- ScB3N4 (Pmm2): DFT (LDA) (remark: doubtful: it includes the strain energy of another functional's geometry) formation energy from the elements -0.72 eV per atom
- perovskite cadmium metastannate: DFT (r2SCAN) formation energy from the elements -1.66 eV per atom
- Bi3ScO6 (P3m1): DFT (r2SCAN) (remark: doubtful: it includes the strain energy of another functional's geometry) formation energy from the elements -1.81 eV per atom
- AgCuPt (P3m1): PET-OMat-S (machine-learned potential) formation energy from the elements -0.05 eV per atom
- SrGeCO (P3m1): PBE+D3(BJ) formation energy from the elements -0.78 eV per atom
- Zr3SiO8 (P2/m): DFT-PBEsol formation energy from the elements -3.21 eV per atom
- Zr5CN4 (R-3m): DFT-PBEsol (remark: doubtful: it includes the strain energy of another functional's geometry) formation energy from the elements -1.78 eV per atom
- FeAlNP (P3m1): DFT-PBE (remark: not the ground state) formation energy from the elements 0.02 eV per atom
- Mg3NiSi2O8 (Pmc21): PBE+U formation energy from the elements -2.95 eV per atom
- CuGaC2O6 (R-3): DFT (r2SCAN) (remark: doubtful: it includes the strain energy of another functional's geometry) formation energy from the elements -1.39 eV per atom
- Mg5ZnS6 (R3): DFT (LDA) formation energy from the elements -1.41 eV per atom
- PdCoNi2 (F-43m): AM05 formation energy from the elements 0.17 eV per atom
- In3GaSb4 (Cm): vdW-DF-cx (remark: doubtful: it includes the strain energy of another functional's geometry) formation energy from the elements -0.06 eV per atom
- Mg4PbSi (R3m): DFT-PBEsol formation energy from the elements 0.03 eV per atom
- ErMg2 (P63/mmc): DFT-PBEsol formation energy from the elements -0.12 eV per atom
- K5NaS3 (P-62m): PET-MAD-S 1.6+D3(BJ) (machine-learned potential) formation energy from the elements -1.18 eV per atom